crystal	space group	theory	result	measured
Mo₂FeB₂	#127	r2SCAN	ρ 8.50 g/cm³; formation energy with respect to competing phases -32 meV atom⁻¹; atomization energy per atom 6.11 eV/atom; total density of states (TDOS) at EF 0.38 per eV per atom	density 8.441 g/cm³
Li₂Ba₂O₃	#139	G0W0 from HSE06	minimum direct energy gap Eg from HSE06-based G₀W₀ 4.65 eV; difference between the lowest direct and fundamental band gaps (E_dir − Eg) from G₀W₀ on top of HSE06 0.24 eV	-
TiSi₂N₄	#148	r2SCAN	ρ 3.31 g/cm³; atomization energy per atom 6.06 eV/atom	-
GeMo₂N₄	#160	r2SCAN	ρ 7.06 g/cm³; formation energy with respect to competing phases 77 meV atom⁻¹; atomization energy per atom 5.25 eV/atom; total density of states (TDOS) at EF 0.26 per eV per atom	-